r²SCAN+rVV10 run on ZnNiBa2 (R3m, No. 160) finished: area-normalized exfoliation energy = 37.1 meV/Å^2
r²SCAN+rVV10 run on VAuP2Se6 (P1, No. 1) finished: area-normalized exfoliation energy = 17.2 meV/Å^2
optB86b-vdW run on 1T-PtTe2 finished: area-normalized exfoliation energy = 33.3 meV/Å^2
r²SCAN+D4 run on Ti2SbTe2 (R-3m, No. 166) finished: area-normalized exfoliation energy = 19.94 meV/Å^2
r²SCAN+rVV10 run on SiSeS (P21/c, No. 14) finished: area-normalized exfoliation energy = 13.1 meV/Å^2
r²SCAN+rVV10 run on Ga2Se5 (C2/m, No. 12) finished: area-normalized exfoliation energy = 17.9 meV/Å^2, exfoliation energy without dispersion correction = 5.4 meV/Å^2
r²SCAN+rVV10 run on Mo2NbO8 (C2/m, No. 12) finished: area-normalized exfoliation energy = 33.0 meV/Å^2, exfoliation energy without dispersion correction = 17.89 meV/Å^2
r²SCAN+rVV10 run on AgSeO3 (C2/m, No. 12) finished: area-normalized exfoliation energy = 20.6 meV/Å^2
r²SCAN+D4 run on 3R-WS2 (R3m) finished: area-normalized exfoliation energy = 20.3 meV/Å^2
r²SCAN+rVV10 run on TiLaTlO4 (P4/nmm, No. 129) finished: area-normalized exfoliation energy = 28.1 meV/Å^2
r²SCAN+D4 run on Gd2SeBr2 (R-3m) finished: area-normalized exfoliation energy = 10.4 meV/Å^2
r²SCAN+D4 run on ScGeTe4 (Cmc21, No. 36) finished: area-normalized exfoliation energy = 20.1 meV/Å^2
r²SCAN+D4 run on SiS (Cmc21, No. 36) finished: area-normalized exfoliation energy = 13.2 meV/Å^2
r²SCAN+D4 run on AlHo3C3 (P3m1, No. 156) finished: area-normalized exfoliation energy = 58.6 meV/Å^2, exfoliation energy without dispersion correction = 45.98 meV/Å^2
optB86b-vdW run on TiTaSe (P4/nmm) finished: area-normalized exfoliation energy = 31.9 meV/Å^2
r²SCAN+D4 run on Si2Se (Cmcm, No. 63) finished: area-normalized exfoliation energy = 15.1 meV/Å^2
r²SCAN+rVV10 run on BiSe2 (C2/m, No. 12) finished: area-normalized exfoliation energy = 24.4 meV/Å^2, exfoliation energy without dispersion correction = 9.8 meV/Å^2
optB86b-vdW run on Ge2Te3 (P-31m, No. 162) finished: area-normalized exfoliation energy = 26.7 meV/Å^2
r²SCAN+rVV10 run on HgBa2 (I4/mmm, No. 139) finished: area-normalized exfoliation energy = 40.8 meV/Å^2, exfoliation energy without dispersion correction = 32.88 meV/Å^2
r²SCAN+rVV10 run on mackinawite (FeS) (P4/nmm, No. 129) finished: area-normalized exfoliation energy = 20.7 meV/Å^2, exfoliation energy without dispersion correction = 4.97 meV/Å^2
r²SCAN+D4 run on Nd2Te5 (Cmcm, No. 63) finished: area-normalized exfoliation energy = 18.31 meV/Å^2
r²SCAN+rVV10 run on Nb5Cr3Se20 (Pm, No. 6) finished: area-normalized exfoliation energy = 25.7 meV/Å^2, exfoliation energy without dispersion correction = 7.1 meV/Å^2
r²SCAN+rVV10 run on 1T-VSe2 finished: area-normalized exfoliation energy = 22.9 meV/Å^2, exfoliation energy without dispersion correction = 5.18 meV/Å^2
r²SCAN+rVV10 run on monoclinic GeP finished: area-normalized exfoliation energy = 18.6 meV/Å^2, exfoliation energy without dispersion correction = 3.44 meV/Å^2